Simulation summary

* ZnCdSSe (Cm): DFT (r2SCAN) static k value 9
* L12 AgPt<sub>3</sub> (Pm-3m, no. 221): DFT (r2SCAN) intrinsic resistivity at 300 K 9 μΩ·cm
* HfS<sub>10</sub>Zr<sub>4</sub> (C2/m, no. 12): evGW0@PBEsol computed VBM–CBM gap 1.9 eV
* BiInTe<sub>2</sub> (R3m, no. 160): mTASK hole effective mass (harmonic mean over directions) 0.145 mₑ